Compound  Case  Theory  Remark  Result
amorphous HfO2 on amorphous Al2O3  O atom (bonded to 4 Hf at 2.02 to 2.80 Å; 6.0 Å from the defect's centre; 5.5 Å into the amorphous HfO2 from the interface) at an O vacancy (charge -2; 0.5 Å into the amorphous HfO2 from the interface) in a stack  PBEsol ΔSCF on HSE06 geometries  atoms' shifts narrowly missed their lab check; one small model of the interface; includes a wider rearrangement of the stack  XPS binding-energy shift of O 1s from the same atom's defect-free value -0.42 eV; initial-state part of the defect-induced O 1s BE shift (same atom, with vs. without the defect) -0.29 eV; screening part of the defect-induced O 1s core-level shift (same atom, with vs. without the defect) -0.13 eV
amorphous In-Ga oxide (In:Ga = 3:1)  O atom (neighbours Ga at 1.89 Å (which has 4 O), Ga at 1.99 Å (5 O), In at 2.20 Å (6 O), In at 2.31 Å (7 O); 2.47 Å from the defect) at interstitial H (charge -1; as H on metal; nearest metals Ga at 1.7 Å, In at 2.0 Å, Ga at 2.6 Å, In at 3.6 Å and Ga at 3.7 Å)  LAK ΔSCF on r2SCAN geometries  not checked against measurements; a learned potential made the glass; usually not the lowest form at this charge; without the cell's charged background, about 0.2 eV higher per unit of positive charge  ΔBE(O 1s) relative to the O mean in the defect-free film -0.11 eV
α-cristobalite SiO2(101) with 4.9 single silanols per nm²  O atom (in C4H12NO3Si; bonded to O and Si) of the adsorbed product of the step O-SiH2(NHtBu)* + O3 → O-SiH(NHtBu)(OOOH)* (earlier: SiH2(NHtBu)2 binds at O-H and loses NHtBu as tBuNH2), coverage 0.61 per nm²  HSE06 ΔSCF on r2SCAN+rVV10 geometries  not checked against measurements; the product may have lower forms; less sure, as electrons probably drifted into a level that the hole pulls down  O 1s core-level shift with respect to O bound to another O in gaseous O₃ -2.84 eV
alpha-Al₂O₃  substitutional Y impurity at the Al site complexed with a substitutional La impurity at the Al site (Y_Al–La_Al), charge 0, atom: O with 2 Al at 1.80 to 1.92 Å, 1 La at 2.15 Å and 1 Y at 2.22 Å, 2.1 Å from the defect  PBEsol ΔSCF on r2SCAN geometries  such values missed their lab check  E_B(O 1s) − E_B(O 1s, perfect crystal) -0.89 eV
amorphous Ga-Zn oxide (Ga:Zn = 5:1)  O atom (neighbours Ga at 1.80 Å (which has 3 O), Ga at 1.90 Å (4 O), Ga at 1.92 Å (5 O); 2.82 Å from the defect) at an O vacancy holding one H (charge +1; as H on metal; the missing O was bonded to 3 Ga; nearest metals Ga at 1.7 Å, Ga at 1.8 Å, Ga at 2.6 Å, Ga at 3.3 Å and Ga at 3.4 Å)  LAK ΔSCF on r2SCAN geometries  not checked against measurements; a learned potential made the glass; includes a lasting rearrangement of the glass; without the cell's charged background, about 0.2 eV higher per unit of positive charge  ΔBE(O 1s) relative to the O mean in the defect-free film 0.61 eV
amorphous HfO₂ film on amorphous In₂O₃  O atom (bonded to 1 N at 1.31 Å and 2 In at 2.26 to 2.34 Å; bonded to the added N; 1.7 Å into the amorphous In2O3 from the interface) at an O vacancy with 2 N in place of 2 O beside it (charge +5; spin moment 1 μB; 0.7 Å into the amorphous In2O3 from the interface) in a stack  HSE06 ΔSCF  atoms' shifts narrowly missed their lab check; one small model of the interface; the mean of any spin-split line; includes a wider rearrangement of the stack; an unsure alignment; atoms move off their sites; the defect has rebonded away from its first site  XPS binding-energy shift of O 1s from the same atom's defect-free value 1.89 eV
ZrO2/SiO2 on Si(001)  O atom (bonded to 2 Si at 1.63 to 1.64 Å with an angle of 166°; 2.8 Å from the defect's centre; 2.8 Å into the amorphous SiO2 from the Si/SiO2 interface at the channel's upper face) at interstitial H (charge 0; spin moment 1 μB; 1.3 Å into the amorphous SiO2 from the Si/SiO2 interface at the channel's upper face) in a stack  PBEsol ΔSCF on HSE06 geometries  atoms' shifts narrowly missed their lab check; one small model of the interface; the mean of any spin-split line  XPS binding-energy shift of O 1s from the same atom's defect-free value -0.03 eV
monoclinic HfO2(001) on amorphous SiO2  O atom (bonded to 3 Hf at 2.02 to 2.22 Å; 2.2 Å from the defect's centre; 3.1 Å into the monoclinic HfO2 from the interface) at an O vacancy (charge +2; 2.5 Å into the monoclinic HfO2 from the interface) in a stack  r2SCAN ΔSCF on HSE06 geometries  atoms' shifts narrowly missed their lab check; one small model of the interface  O 1s XPS peak shift on the binding-energy scale, measured from the mean position inside the defect-free monoclinic-phase HfO₂ 0.67 eV
clean Cu(100) surface  O atom (bonded to H and C, and to Cu of the surface; donating an H bond to O) of intact adsorbed hexafluoroacetylacetone (enol), adsorbed at an areal density of 0.99/nm²  r2SCAN ΔSCF on r2SCAN+rVV10 geometries  not checked against measurements  core-level O 1s binding-energy shift (relative to O bonded to H and C in gaseous Hhfac, after adding the adsorbate-free surface's work function) -3.39 eV; initial-state part of the O 1s shift (relative to O bonded to H and C in gaseous Hhfac, after adding the adsorbate-free surface's work function) -0.75 eV; final-state (screening) part of the O 1s shift (relative to O bonded to H and C in gaseous Hhfac, after adding the adsorbate-free surface's work function) -2.64 eV
SiO2 on Si(001) (model 2)  O atom (bonded to 2 Si at 1.62 Å with an angle of 124°; 3.3 Å from the defect's centre; 5.0 Å into the amorphous SiO2 from the other interface) at an O vacancy (charge 0; 5.2 Å into the amorphous SiO2 from the interface) in a stack  HSE06 ΔSCF  atoms' shifts narrowly missed their lab check; one small model of the interface  XPS binding-energy shift of O 1s from the same atom's defect-free value 0.07 eV
amorphous 1:1:2 indium-gallium-zinc oxide  O atom (neighbours Ga at 1.84 Å (which has 4 O), Zn at 1.89 Å (4 O), In at 2.12 Å (5 O); 2.64 Å from the defect) at interstitial H (charge -1; as H on metal; nearest metals Zn at 1.7 Å, In at 2.0 Å, In at 2.8 Å, Zn at 3.1 Å and Ga at 3.4 Å)  r2SCAN ΔSCF  not checked against measurements; a learned potential made the glass; usually not the lowest form at this charge; without the cell's charged background, about 0.2 eV higher per unit of positive charge  ΔBE(O 1s) relative to the O mean in the defect-free film -0.41 eV
Al₂O₃/GaN(0001)  O atom (bonded to 1 H at 0.99 Å and 2 Al at 1.86 to 1.87 Å; bonded to the added H; 1.3 Å into the amorphous Al2O3 from the interface at the N face (000-1) of GaN) at interstitial H (charge +1; 2.1 Å into the amorphous Al2O3 from the interface at the N face (000-1) of GaN) in a stack  PBEsol ΔSCF on HSE06 geometries  atoms' shifts narrowly missed their lab check; one small model of the interface; the glass has partly ordered; includes a wider rearrangement of the stack  XPS binding-energy shift of O 1s from the same atom's defect-free value 1.91 eV; initial-state part of the defect-induced O 1s BE shift (same atom, with vs. without the defect) 1.50 eV; screening part of the defect-induced O 1s core-level shift (same atom, with vs. without the defect) 0.41 eV